Calculated properties

gaseous InCl2(NC4H8), name: dichloro(pyrrolidino)indium / binary-encounter-Bethe (BEB) theory on G0W0 levels//ωB97X-D3(BJ) (remark: not checked against measurements) / energy of the electron-impact ionisation cross-section maximum 74 eV
clean Si-Co-Si trilayer-terminated CoSi₂(111), surface Co atom (bonded to 7 Si, and to W of the adsorbate; 0.7 Å below the adsorbate-free surface's top heavy atom) beside intact adsorbed WOCl4, coverage 0.91 per nm² / r²SCAN ΔSCF on r²SCAN+rVV10 geometries (remark: its lab check passed, but had no case like this; partly dissociated, with a bond stretched by over 18%; at best metastable, as a reacted form is lower) / Co 2p3/2 binding energy shift relative to the substrate peak -0.01 eV / initial-state contribution to the Co 2p3/2 core-level shift relative to the substrate peak 0.06 eV / screening component of the substrate-referenced cobalt 2p3/2 binding-energy shift -0.07 eV
ordered Hf₀.₅Zr₀.₅O₂ [P-1], Pd_Zr center, an ordered alloy / HSE06 hybrid DFT (remark: less sure for a partly filled d or f shell; the host's gap may be too narrow) / E(2-/3-) - E_VBM 4.33 eV / E_CBM - E(2-/3-) 1.12 eV / E(3-/4-) - E_VBM 5.02 eV / E_CBM - E(3-/4-) 0.43 eV
aqueous conversion of [TiCl2(OH)(H2O)3] (octahedral, doublet) to [TiCl2(OH)(H2O)2] (trigonal bipyramidal, doublet), balanced by liquid water / ωB97M-V/SMD//B3LYP-D4 with no outer waters (remark: not checked against measurements) / ΔG° at 25 °C 14.2 kJ mol⁻¹
amorphous multicomponent oxide with In, Ga and Zn cations in a mole ratio of 3:2:1, H atom (of a hydroxyl; nearest O at 0.985 and 1.85 Å; its O has Zn at 2.03 Å (which has 3 O), In at 2.23 Å (6 O)) at interstitial H (charge +1; as a hydroxyl; nearest metals Zn at 2.4 Å, In at 2.6 Å, Zn at 2.8 Å, Ga at 3.2 Å and Ga at 3.4 Å) / HSE06 on r²SCAN geometries (remark: such values missed their lab check, which had only other elements; a learned potential made the glass) / quadrupolar coupling C_Q(²H) 0.241 MHz / EFG asymmetry parameter η 0.08
TiN(111) with NH adsorbed at 100% of the lattice positions that the next N atoms would occupy, C atom (in C4H10AlO; bonded to H, O and 2 C) of the adsorbed product of the step N-H* + AlMe2(OiPr) → N-AlMe(OiPr)* + CH4, coverage 1.08 per nm² / r²SCAN ΔSCF on r²SCAN+rVV10 geometries (remark: its lab check passed, but had no case like this; an idealized termination; the product may have lower forms; the hole is probably overscreened in this small cell) / C 1s binding energy (referenced to the Fermi level, calibrated to one measured line) 287.48 eV
Ru_Se defect in a free-standing 2H-MoSe₂ monolayer / HSE06 hybrid DFT (remark: such sites, shapes and spins missed their lab check) / net spin magnetic moment (q = -1) 1 Bohr magnetons / Ru–Mo bond length to the nearest neighbor (q = -1) 2.32 Å / Bader charge of the Ru atom in charge state -1 -0.20 e
fluorinated wurtzite ZnO(0001), with 5.6 bridging F per nm², C atom (in C2H3O2; bonded to 3 H and C) of reacted acetic acid (split into C2H3O2 (on Zn) and H (on F)), coverage 0.92 per nm² / PBEsol ΔSCF on r²SCAN+rVV10 geometries (remark: not checked against measurements; the slab has an unscreened polarization field; other products may be lower) / C 1s binding energy shift relative to C bonded to 3 H and C in gas-phase AcOH -1.01 eV
TiAlN₂ [I4₁/amd], Cᵢ center, another low site, C takes a site of N and pushes that atom out, C next to 3 Al and 3 Ti, host N displaced off the lattice sites, 0.04 Å from the nearest ideal N site / r2SCAN meta-GGA (remark: not checked against measurements) / ΔE vs. r2SCAN ground-state site (C coordinated by 1 N, off-site host N), excl. ZPE 0.10 eV
MoF₆ adsorbed on the clean Ni(111) surface, coverage 1.20 per nm², intact / rev-vdW-DF2 / min. d(F–Ni), adsorbate F to surface Ni 2.06 Å
a-InZnO (In:Zn = 2:1), O atom (bonded to 2 In and 1 Zn at 1.94 to 2.15 Å), defect-free, quenched sample 3 / HSE06 on r²SCAN geometries (remark: such values missed their lab check; a learned potential made the glass) / ¹⁷O quadrupolar coupling constant C_Q 4.26 MHz
Si(OH)₃-OH(aq) hydrolysis via Si–O scission, no further explicit waters, etchant at 1 mol/L, an alternative to the lowest path found, associative path / ωB97M-V/SMD//B3LYP-D4 (remark: this method missed its lab check) / Gibbs energy of activation at 25 °C taken as the largest increase from the reactants or any preceding minimum 140.8 kJ mol⁻¹
Al_Zr defect near the interface between amorphous ZrO₂ and the amorphous Al₂O₃ beneath it, 1.3 Å into the amorphous ZrO2 from interface 1, at a site bonded to 7 O, Fermi level at the VBM of amorphous ZrO2, against fcc Al and hcp Zr / r2SCAN meta-GGA (remark: one site in one model; not checked against measurements) / formation energy, charge state -1 4.75 eV
CHOH coadsorbed with acac on Ir(111) (acac preadsorbed at 3.1 nm⁻²), 1.61 nm² cell, acac: acetylacetonate / optB88-vdW//rev-vdW-DF2 (remark: the same calculation in rev-vdW-DF2 missed its lab check on clean surfaces; the layer rearranges into a lower form than its reference; the layer has a lower arrangement that the search missed; the search may have missed a lower arrangement of the layer) / E_form (ref. CH₄(g), H₂O(g), H₂(g)) 1.83 eV
hexagonal GaN, K_Ga center, charge +1, spin 3/2, about Cs symmetry, nucleus: Ga with 4 N at 1.95 Å, 2.79 Å from the atom with the most spin / r²SCAN on HSE06 geometries (remark: a state with opposed spins is lower; the ground state is unsure; the isotropic part lacks core polarization; in a test radical the isotropic part was over 25% off the all-electron value) / isotropic hyperfine parameter a(⁶⁹Ga) -3.46 MHz / b(⁶⁹Ga) (axial hf term, A∥ = a + 2b) 0.07 MHz
a-GaZnO (Ga:Zn = 5:1), O atom (neighbours Ga at 1.84 Å (which has 4 O), Ga at 1.89 Å (4 O), Ga at 1.96 Å (4 O); 1.68 Å from the defect) at an O vacancy holding two H (charge 0; as two H on metals; the missing O was bonded to 3 Ga; nearest metals Ga at 1.7 Å, Ga at 1.9 Å, Ga at 2.0 Å, Ga at 3.2 Å and Zn at 3.2 Å) / LAK ΔSCF on r²SCAN geometries (remark: not checked against measurements; a learned potential made the glass; includes a lasting rearrangement of the glass) / O 1s core-level binding energy shift relative to the O average in the defect-free film 1.05 eV
a shorted capacitor of wurtzite Al0.67Sc0.33N (0001) between Ti-ended TiN(111) electrodes, 8 cation planes thick, ordered alloy with zigzag chains of the rarer cation, rock-salt TiN strained to fit the film, abrupt single-domain model, with 1/3 N removed and 1/3 O added for each outermost cation at its top interface, polarized away from the top interface / PBEsol on r²SCAN+rVV10 geometries (remark: not checked against measurements; the electrode is strained by up to 5.6%; a band edge may be pinned at the Fermi level) / internal electric field along the film normal (positive along the polarization) 7.3 MV/cm
monoclinic HfO₂ [P2₁/c], nearest-neighbor Hᵢ–In_Hf pair, net spin 1 μB at charge +1 and 0 μB at charge 0 / HSE06 hybrid DFT (remark: such energies were too low in their lab check) / photon energy of vertical emission on electron capture at charge +1, if radiative 3.78 eV
zinc-blende GaAs, nearest-neighbor V_Ga–Zn_Ga pair, net spin 1 μB at charge -1 and 0 μB at charge -2 / DD-r²SCAN (remark: the same atoms are lower as another defect; the spin is unsure; the pair isn't bound at some charges; such values missed their lab check) / effective mode energy in charge state -1, one-dimensional -1/-2 configuration coordinate 11 meV / structural relaxation energy of the q = -2 state from the atomic positions of the q = -1 state 0.23 eV / Huang–Rhys factor S for relaxation in charge state -2 from the geometry of charge state -1 17 / effective mode energy in charge state -2, one-dimensional -1/-2 configuration coordinate 13 meV / PL band width W(0 K) for electron capture by the -1 state 0.14 eV
NaCl [Fm-3m], in shear on (110) along [1-10], other stresses relaxed / r2SCAN meta-GGA (remark: past the first instability in r2SCAN) / elastic strain energy per atom at a shear strain of 14.9% 32.2 meV/atom / elastic strain energy per atom at a shear strain of 15.8% 35.6 meV/atom / elastic strain energy per atom at a shear strain of 16.6% 39.0 meV/atom / elastic strain energy per atom at a shear strain of 17.5% 42.4 meV/atom / elastic strain energy per atom at a shear strain of 18.4% 46.0 meV/atom / elastic strain energy per atom at a shear strain of 19.2% 49.5 meV/atom
bare Ru(0001), ordered monolayer of the phosphonic acid C18H39O3P (R-PO(OH)2 → RPO3* + H2, R = octadecyl), 3.97 molecules per nm², 1 per cell / rev-vdW-DF2 (remark: not checked against measurements) / ΔE_rxn per molecule (vs uncoated surface + gas, negative if favourable) -3.39 eV / SAM formation energy per area vs the unfunctionalized surface and gas-phase precursor (favorable when negative) -13.5 eV/nm² / Φ_bare 5.37 eV
Si(100)-(2×1):H with one H bonded to each Si of every dimer, band of the Si-H stretch of SiH bonded to three Si (5 modes per cell) at the reacting site before the step Si-H* + MoOCl4 → Si-MoOCl3* + HCl, 1.2 nm² cell / rev-vdW-DF2 / intensity-weighted average harmonic wavenumber 2082 1/cm
Y,Gd-codoped polar orthorhombic (Pca2_1) ZrO₂ with Y on 3.12% and Gd on 3.12% of the cation sites and compensating vacancies on 1.56% of the O sites, stress-free, one quasi-random Zr30YGdO63 cell, uniform polarization reversal through the tetragonal structure / r2SCAN meta-GGA (remark: the same calculation in r2SCAN+rVV10 missed its lab check; real films switch at far lower fields) / intrinsic coercive field from the maximum slope of the switching path, forward 7.6 MV/cm / intrinsic coercive field for backward switching, from the steepest slope of the energy path 5.3 MV/cm
reaction Cu(hfac)(cod)* → Cu(CF3C(O)CC(CF3)O)(cod)* + H* on Al-terminated θ-CuAl2(001) precovered with 3.8 C2H5 per nm², 1.83 nm² cell, cod: 1,5-cyclooctadiene, hfac: hexafluoroacetylacetonate / RPBE//rev-vdW-DF2 (remark: the surface itself rearranges; the layer rearranges into a higher form than its reference, and a lower one may exist; it binds differently on the clean surface) / ETS(covered) − ETS(clean), both relative to the gas phase 2.65 eV